Simulation summary

According to GGA-PBEsol, CaZnO2 (calcium zinc oxide) in I41/amd (remark: without LO-TO splitting) has a top zone-centre optical mode of 511 cm⁻¹.